Calculated properties

With r2SCAN with HSE06 band edges, we obtain for ScCu2Ga on β-Ga2O3(001) (remark: this method failed its lab check) an electron barrier of -0.05 eV and a hole barrier of 4.24 eV.
With r2SCAN with HSE06 band edges, we obtain for a Sc contact to α-Ga<sub>2</sub>O<sub>3</sub>(0001) (remark: this method failed its lab check) an electron barrier of 0.24 eV and a hole barrier of 4.38 eV.
Calculations on PaN(100) on Sr<sub>3</sub>GeO(010) with r2SCAN+rVV10 with HSE06 band edges (remark: this method failed a lab check: a barrier's change between two metals on one substrate) yield an electron barrier of 0.59 eV and a hole barrier of 0.06 eV.
Calculations on a VB contact to c-BN(001) with r2SCAN with HSE06 band edges (remark: this method failed its lab check) yield an electron barrier of 2.85 eV and a hole barrier of 2.93 eV.
With r2SCAN with hybrid band edges, we obtain for amorphous Al0.6Si0.4O1.7 on monolayer MoTe2 (remark: a learned potential made the glass; this method failed its lab check) an electron barrier of 1.752 eV and a hole barrier of 5.015 eV.
With r2SCAN with HSE06 band edges, we obtain for Au5Sn on c-BN(110) (remark: this method failed its lab check) an electron barrier of 2.36 eV and a hole barrier of 3.43 eV.
Calculations on Fe<sub>4</sub>N(100) on Sb<sub>2</sub>S<sub>3</sub>(100) with r2SCAN+rVV10 with HSE06 band edges (remark: this method failed a lab check: a barrier's change between two metals on one substrate) yield an electron barrier of 0.14 eV and a hole barrier of 1.64 eV.
Calculations on P4/mmm MnPd(001) on P4/nmm AgLaOS(001) with r2SCAN+rVV10 with HSE06 band edges (remark: this method failed a lab check: a barrier's change between two metals on one substrate) yield an electron barrier of 1.36 eV and a hole barrier of 1.04 eV.
Calculations on Ni<sub>3</sub>Se<sub>2</sub>(10-11) on InGaP<sub>2</sub>(100) [zincblende (110)] with r2SCAN+rVV10 with HSE06 band edges (remark: this method failed a lab check: a barrier's change between two metals on one substrate) yield an electron barrier of 0.60 eV and a hole barrier of 1.18 eV.
With r2SCAN with hybrid band edges, we obtain for amorphous Hf0.7Nd0.3O1.85 on 4H-SiC (remark: a learned potential made the glass; this method failed a lab check: barrier for electrons; 4f levels left out) an electron barrier of 0.496 eV.
With r2SCAN with HSE06 band edges, we obtain for a Ti<sub>3</sub>Rh<sub>5</sub> contact to 6H-SiC(000-1) (remark: this method failed its lab check) an electron barrier of 1.32 eV and a hole barrier of 1.59 eV.
Calculations on ML SnSe<sub>2</sub> supported on Td-MoTe<sub>2</sub> with r2SCAN+rVV10 with HSE06 band edges (remark: this method failed a lab check: a barrier's change between two contacts, against spectra) yield an electron barrier of 0.193 eV and a hole barrier of 1.242 eV.
With r2SCAN+rVV10 with HSE06 band edges, we obtain for AuSn(10-10) on BaZnO<sub>2</sub>(10-10) (remark: this method failed a lab check: a barrier's change between two metals on one substrate) an electron barrier of 1.35 eV and a hole barrier of 2.63 eV.
With r2SCAN with HSE06 band edges, we obtain for a Ru<sub>2</sub>Si contact to BeTe(110) (remark: this method failed a lab check: a barrier's change between two contacts on one III–V crystal; this method failed a lab check: a barrier's change between two nitrides or other such compounds on Si or Ge) an electron barrier of 1.31 eV and a hole barrier of 1.10 eV.
Calculations on Hf<sub>2</sub>Ge(112) on Ta<sub>2</sub>O<sub>5</sub>(100) with r2SCAN+rVV10 with HSE06 band edges (remark: this method failed a lab check: a barrier's change between two metals on one substrate) yield an electron barrier of 0.55 eV and a hole barrier of 4.14 eV.
With r2SCAN+rVV10 with HSE06 band edges, we obtain for Pm-3n W(100) on R-3m MgCN2(01-12) (remark: this method failed a lab check: a barrier's change between two metals on one substrate) an electron barrier of 1.86 eV and a hole barrier of 3.16 eV.
Calculations on TbAs(100) on GaP(110) with r2SCAN+rVV10 with HSE06 band edges (remark: this method failed a lab check: a barrier's change between two metals on one substrate; 4f levels left out) yield an electron barrier of 1.18 eV and a hole barrier of 1.03 eV.
Calculations on I41/amd YSi2(001) on Imma Zn2SnO4(001) [spinel (100)] with r2SCAN+rVV10 with HSE06 band edges (remark: this method failed a lab check: a barrier's change between two metals on one substrate) yield an electron barrier of 0.04 eV and a hole barrier of 2.78 eV.
Calculations on an Er<sub>3</sub>Si<sub>5</sub> contact to β-Ga<sub>2</sub>O<sub>3</sub>(100) with r2SCAN with HSE06 band edges (remark: this method failed its lab check; 4f levels left out) yield an electron barrier of 0.16 eV and a hole barrier of 4.03 eV.
Calculations on a RhIn contact to Ga<sub>2</sub>AsP(001) with r2SCAN with HSE06 band edges (remark: this method failed its lab check) yield an electron barrier of 1.21 eV and a hole barrier of 0.60 eV.
With r2SCAN meta-GGA, we obtain for substitutional Si on the In site at the TiN(001)/InP(001) interface (1.43×10¹⁴ cm⁻²) (remark: the Fermi level reaches a band edge; an idealized interface; this method failed its lab check on Si and Ge) an electron barrier of -0.43 eV and a hole barrier of 1.46 eV.
With r2SCAN with HSE06 band edges, we obtain for MgLa on AlN(000-1) (remark: this method failed its lab check) an electron barrier of 2.03 eV and a hole barrier of 3.58 eV.
With r2SCAN with hybrid band edges, we obtain for a-Al<sub>2</sub>O<sub>3</sub> on Ga<sub>2</sub>AsSb (remark: a learned potential made the glass; this method failed its lab check) an electron barrier of 2.647 eV and a hole barrier of 4.198 eV.
Calculations on a ScSb contact to GaSb(110) with r2SCAN with HSE06 band edges (remark: this method failed its lab check) yield an electron barrier of 0.39 eV and a hole barrier of 0.14 eV.
Calculations on a-LaO<sub>0.91</sub>N<sub>0.39</sub> on GaN with r2SCAN with hybrid band edges (remark: a learned potential made the glass; this method failed a lab check: barrier for electrons) yield an electron barrier of 0.331 eV.
With r2SCAN+rVV10 with HSE06 band edges, we obtain for Pm-3m SrTl(111) on P-3m1 Ge2As2Te5(0001) (remark: this method failed a lab check: a barrier's change between two metals on one substrate) an electron barrier of 0.09 eV and a hole barrier of 0.36 eV.
With r2SCAN with HSE06 band edges, we obtain for C49-TiSi2 on Si(111), with segregated Te (remark: this method failed its lab check) an electron barrier of 0.36 eV and a hole barrier of 0.76 eV.
With r2SCAN+rVV10 with HSE06 band edges, we obtain for CoSi(110) on CuNbO<sub>3</sub>(110) (remark: this method failed a lab check: a barrier's change between two metals on one substrate) an electron barrier of 0.61 eV and a hole barrier of 1.63 eV.
With r2SCAN+rVV10 with HSE06 band edges, we obtain for PtSe<sub>2</sub>(0001) on InPO<sub>4</sub>(010) (remark: this method failed a lab check: a barrier's change between two metals on one substrate) an electron barrier of 0.53 eV and a hole barrier of 4.00 eV.
Calculations on Hf<sub>2</sub>Te(100) on YCrO<sub>3</sub>(100) with r2SCAN+rVV10 with HSE06 band edges (remark: this method failed a lab check: a barrier's change between two metals on one substrate) yield an electron barrier of 1.64 eV and a hole barrier of 2.79 eV.
Calculations on NbIr3 on diamond(001) with r2SCAN with HSE06 band edges (remark: this method failed its lab check) yield an electron barrier of 4.29 eV and a hole barrier of 1.01 eV.
Calculations on ML Sb<sub>2</sub>Te<sub>3</sub> supported on ZrC(100) with r2SCAN+rVV10 with HSE06 band edges (remark: this method failed a lab check: a barrier's change between two contacts, against spectra) yield an electron barrier of -0.236 eV and a hole barrier of 0.97 eV.